Computed values

r2SCAN+rVV10 run on C9H11AlO2S (space group P-1) finished: elastic constant (C45) = 0.4 GPa, elastic constant (C46) = -2.3 GPa, elastic constant (C56) = -2.6 GPa
r2SCAN run on TaMoRh6 (space group P-6m2) finished: elastic constant (C11) = 494 GPa, elastic constant (C12) = 184 GPa, elastic constant (C13) = 180 GPa, elastic constant (C33) = 550 GPa, elastic constant (C44) = 124 GPa
r2SCAN run on BiRe2O6 (space group C2/c) finished: elastic constant (C46) = -12.1 GPa
r2SCAN run on Ti5TaRu6 (space group Immm) finished: elastic constant (C44) = 98.0 GPa, elastic constant (C55) = 164 GPa, elastic constant (C66) = 97.6 GPa
r2SCAN run on Hf2Zr2Pd (space group C2/m) finished: elastic constant (C46) = -4.1 GPa
r2SCAN run on (H3O)LiSO4 (space group Pna2_1) finished: elastic constant (C11) = 60.8 GPa, elastic constant (C12) = 35.5 GPa, elastic constant (C13) = 19.2 GPa, elastic constant (C22) = 62.3 GPa, elastic constant (C23) = 25.1 GPa, elastic constant (C33) = 43.1 GPa
r2SCAN+U run on MnP2O7 (space group P2_1/c) finished: elastic constant (C46) = -22.3 GPa
r2SCAN+U run on Ba3Fe2RhO9 (space group P63mc) finished: elastic constant (C11) = 222 GPa, elastic constant (C12) = 81.8 GPa, elastic constant (C13) = 66.2 GPa, elastic constant (C33) = 240 GPa, elastic constant (C44) = 50.6 GPa
r2SCAN run on SrScPuO6 (space group P-31c) finished: elastic constant (C11) = 186 GPa, elastic constant (C12) = 105 GPa, elastic constant (C13) = 53.5 GPa, elastic constant (C33) = 83.4 GPa, elastic constant (C44) = 40.1 GPa, elastic constant (C15) = 13.5 GPa
r2SCAN run on TiZn2 (space group Fd-3m) finished: elastic constant (C11) = 219 GPa, elastic constant (C12) = 68.6 GPa, elastic constant (C44) = 81.5 GPa
r2SCAN run on CaAu2Sn3 (space group C2/m) finished: elastic constant (C46) = -6.9 GPa
r2SCAN+U run on TiNbO4 (space group P-1) finished: elastic constant (C24) = 2.9 GPa, elastic constant (C25) = 11.2 GPa, elastic constant (C26) = -41.6 GPa, elastic constant (C34) = 8.2 GPa, elastic constant (C35) = 15.6 GPa, elastic constant (C36) = 2.2 GPa
r2SCAN+rVV10 run on (NH4)2C8O4F4 (space group C2/m) finished: elastic constant (C46) = 0.4 GPa
r2SCAN run on NiPtCu (space group Imm2) finished: elastic constant (C44) = 88.9 GPa, elastic constant (C55) = 45.8 GPa, elastic constant (C66) = 105 GPa
r2SCAN run on TiCoB (space group P-62m) finished: elastic constant (C11) = 489 GPa, elastic constant (C12) = 121 GPa, elastic constant (C13) = 153 GPa, elastic constant (C33) = 432 GPa, elastic constant (C44) = 196 GPa
r2SCAN run on Au8In2Ge (space group Immm) finished: elastic constant (C11) = 126 GPa, elastic constant (C12) = 106 GPa, elastic constant (C13) = 118 GPa, elastic constant (C22) = 122 GPa, elastic constant (C23) = 105 GPa, elastic constant (C33) = 132 GPa
r2SCAN run on BaMg4GeSi2 (space group P4/mmm) finished: elastic constant (C11) = 118 GPa, elastic constant (C12) = 21.7 GPa, elastic constant (C13) = 25.8 GPa, elastic constant (C33) = 108 GPa, elastic constant (C44) = 50.1 GPa, elastic constant (C66) = 45.2 GPa
r2SCAN run on MgNbRh2 (space group Fm-3m) (remark: elastically unstable) finished: elastic constant (C11) = 163 GPa, elastic constant (C12) = 205 GPa, elastic constant (C44) = 79.5 GPa
r2SCAN run on Bi2P4O13 (space group C2/c) finished: elastic constant (C11) = 111 GPa, elastic constant (C12) = 11.0 GPa, elastic constant (C13) = 23.0 GPa, elastic constant (C22) = 129 GPa, elastic constant (C23) = 27.2 GPa, elastic constant (C33) = 118 GPa
r2SCAN run on CaSc5Pt6 (space group Cmmm) finished: elastic constant (C11) = 202 GPa, elastic constant (C12) = 93.0 GPa, elastic constant (C13) = 111 GPa, elastic constant (C22) = 184 GPa, elastic constant (C23) = 107 GPa, elastic constant (C33) = 173 GPa
r2SCAN run on Cr3Sn2Se8 (space group C2/m) finished: elastic constant (C44) = 25.5 GPa, elastic constant (C55) = 25.4 GPa, elastic constant (C66) = 35.8 GPa, elastic constant (C15) = -0.6 GPa, elastic constant (C25) = 4.1 GPa, elastic constant (C35) = 2.5 GPa
r2SCAN run on Sc2TiZnC (space group P4/mmm) finished: elastic constant (C11) = 247 GPa, elastic constant (C12) = 29.4 GPa, elastic constant (C13) = 54.7 GPa, elastic constant (C33) = 273 GPa, elastic constant (C44) = 88.6 GPa, elastic constant (C66) = 76.3 GPa
r2SCAN run on Sc3Ir2Ga4 (space group C2/m) finished: elastic constant (C11) = 195 GPa, elastic constant (C12) = 66.0 GPa, elastic constant (C13) = 91.1 GPa, elastic constant (C22) = 229 GPa, elastic constant (C23) = 117 GPa, elastic constant (C33) = 180 GPa
r2SCAN run on KPuP2S7 (space group P21/c) finished: elastic constant (C11) = 34.2 GPa, elastic constant (C12) = 14.0 GPa, elastic constant (C13) = 11.4 GPa, elastic constant (C22) = 34.4 GPa, elastic constant (C23) = 15.7 GPa, elastic constant (C33) = 64.9 GPa
r2SCAN run on Ta8Nb2Au (space group C2/m) finished: elastic constant (C44) = 66.5 GPa, elastic constant (C55) = 57.1 GPa, elastic constant (C66) = 64.2 GPa, elastic constant (C15) = 3.3 GPa, elastic constant (C25) = 0.8 GPa, elastic constant (C35) = -0.1 GPa
r2SCAN run on Ca2Pd6Si3 (space group P-62m) finished: elastic constant (C11) = 161 GPa, elastic constant (C12) = 84.6 GPa, elastic constant (C13) = 92.9 GPa, elastic constant (C33) = 169 GPa, elastic constant (C44) = 48.8 GPa
r2SCAN+rVV10 run on C18H20MnN4O8 (space group P-1) finished: elastic constant (C24) = 3.1 GPa, elastic constant (C25) = 0.1 GPa, elastic constant (C26) = 3.9 GPa, elastic constant (C34) = -12.7 GPa, elastic constant (C35) = -29.1 GPa, elastic constant (C36) = 8.9 GPa
r2SCAN run on TaIr2Pd (space group P4/mmm) finished: elastic constant (C11) = 463 GPa, elastic constant (C12) = 215 GPa, elastic constant (C13) = 234 GPa, elastic constant (C33) = 466 GPa, elastic constant (C44) = 194 GPa, elastic constant (C66) = 188 GPa
r2SCAN run on FeGe4P4 (space group P1) finished: elastic constant (C45) = 10.4 GPa, elastic constant (C46) = -6.5 GPa, elastic constant (C56) = 2.0 GPa
r2SCAN+rVV10 run on Cs2Pt3S4 (space group Fmmm) finished: elastic constant (C44) = 12.6 GPa, elastic constant (C55) = 7.2 GPa, elastic constant (C66) = 14.4 GPa
r2SCAN run on Ni3Ir2Ga3 (space group Cmmm) finished: elastic constant (C11) = 309 GPa, elastic constant (C12) = 182 GPa, elastic constant (C13) = 171 GPa, elastic constant (C22) = 308 GPa, elastic constant (C23) = 151 GPa, elastic constant (C33) = 320 GPa
r2SCAN run on CaAl2O4 (space group P2_1/m) finished: elastic constant (C46) = 0.3 GPa